Computed values

formula; system; theory; remark; O K-edge XANES onset energy at σ = 0.25 Mb [eV]; intensity-weighted mean energy of the O K-edge absorption (528–548 eV) [eV]; energy of the 1st of 3 peaks in the oxygen K-edge X-ray absorption spectrum [eV]; O K-edge absorption peak energy (2nd of 3 peaks) [eV]; photon energy at the 3rd of 3 O K-edge absorption maxima [eV]
amorphous InGaZnO4 with a low mass density of 5.53 g cm⁻³; "O atom (of a hydroxyl; neighbours Zn at 1.98 Å (which has 4 O), In at 2.15 Å (5 O), In at 2.49 Å (6 O); H at 1.020 Å; 1.02 Å from the defect) at interstitial H (charge +1; as a hydroxyl; nearest metals Zn at 2.3 Å, Ga at 2.5 Å, In at 2.6 Å, Zn at 2.8 Å and In at 2.9 Å), spectral broadening 1 eV, measured ZnO peak used as the energy calibration standard"; r²SCAN with a full core hole; "such values missed their lab check; a learned potential made the glass"; 533.24; 539.52; 534.6; 536.8; 540.0